DFT results

| Compound | Space group | Theory | Calculated band gap [eV] |
|---|---|---|---|
| CdZn6Se7 | #160 | DFT-PBEsol | 0.84 |
| NaLiCrO4 | #82 | GW (G0W0@HSE06) | 6.74 |